Q: What does r2SCAN+rVV10 give for AuCu3Te2 (I4132)?
A: The total magnetic moment per atom is 0.0 μ_B/atom.

Task: estimate the PBEsol+DMFT at 600 K with a fixed double counting, paramagnetic result for LiV2MoRh4Sb4 (P-42m) (double counting: fixed, bands: pbesol, kelvin: 600).
Answer: DMFT gap in the paramagnetic phase 0.0 eV, DMFT mass enhancement 1.47, DMFT-calculated electronic heat capacity coefficient per f.u. 26.1 mJ/(mol K²), largest screened local moment along one axis from paramagnetic DMFT 0.61 μ_B and largest DMFT instantaneous local moment m<sub>inst</sub> along the spin quantisation axis 2.02 μ_B

Task: estimate the r2SCAN+rVV10 result for BiRhRuO<sub>6</sub> (P-31m).
Answer: D<sub>calc</sub> 7.49 g cm⁻³, signed distance to the hull of all other phases (positive above) 55 meV atom⁻¹, atomization energy per atom 4.69 eV atom⁻¹ and density of states at the Fermi level 0.32 per eV per atom

Q: What does rev-vdW-DF2 give for PoTeSe (P2<sub>1</sub>/m)?
A: The D<sub>calc</sub> is 7.40 g cm⁻³, the signed distance to the hull of all other phases (positive above) is 59 meV atom⁻¹ and the density of states at the Fermi level is 0.08 per eV per atom.